Simulation summary

SiGe (P3m1), +4.5% biaxial strain parallel to (0001); PET-MAD-S 1.6 (machine-learned potential); ΔE vs. the undeformed cell: 44.98 meV atom⁻¹; ⟨σ∥⟩ (tension positive): 6.994 GPa
Cu2O (Fm-3m); r²SCAN; frequency of the lowest Γ-point optical mode (negative values denote imaginary frequencies): -318.9 cm⁻¹
Hf2V3Mn (R-3m); HISS; volume: 15.3 Å³ per atom
SnGeSi4 (P3m1); GGA-PBEsol; heat of formation: 0.10 eV per atom
SrSiP2 (I-42d); HISS; second-order elastic constant C33: 58.95 GPa; second-order elastic constant C44: 32.00 GPa; maximum phonon frequency at Γ (simulation cell): 519.0 cm⁻¹; ν_VRH: 0.297; longitudinal sound speed in the polycrystalline material: 5.628 km s⁻¹; transverse elastic wave velocity in the polycrystal: 3.024 km s⁻¹
CaMg5P4 (P-3m1); r²SCAN; bulk modulus: 64 GPa
InAsS (P21/m); r²SCAN (remark: without LO-TO splitting); highest phonon wavenumber at q = 0 (without LO–TO splitting): 293 cm⁻¹
Ti2ZnGa3 (R-3m); PBEsol+DMFT; largest persistent d-electron local moment in the paramagnet: 0.241 Bohr magnetons; largest equal-time local magnetic moment of any d shell: 1.671 Bohr magnetons; quasiparticle mass renormalisation: 1.238
2H-VSe2; r2SCAN+rVV10; volume: 20.6 Å³ per atom
AuBiS2 (R-3m), -1.5% biaxial strain parallel to (0001); r²SCAN; strain perpendicular to the (0001) plane: 1.040 %
LaCeIr2Ga6 (Amm2), (001) biaxial strain, ε∥ = +2%, ε⊥ = 0; r²SCAN (remark: without LO-TO splitting); highest phonon wavenumber at q = 0 (without LO–TO splitting): 240 cm⁻¹
CdHgC4N4Se2S2 (C2); r2SCAN+D3(BJ)-ATM (remark: doubtful: it includes the strain energy of another functional's geometry); energy relative to the composition-weighted average of CdHgC4N4Se4 and CdHgC4N4S4 in their I-4 forms: 0.451 meV atom⁻¹
AgN2Te (P-1); rVV10; directionally averaged hole effective mass (harmonic mean): 0.601 m0; isotropic shear modulus μ (Hill approximation): 2.91 GPa; Hill-averaged Young's modulus: 7.73 GPa; maximum phonon frequency at Γ (simulation cell): 2293 cm⁻¹; ν_VRH: 0.329
Pb4SSe2Te (R3m); GGA-PBEsol; heat of formation: -0.27 eV per atom
LiLaTe2 (R-3m); LDA; electron effective mass m*: 0.37 m0
CsVTe2 (C2/c); r²SCAN; V–neighbour distance averaged over the 4 closest atoms: 2.629 angstrom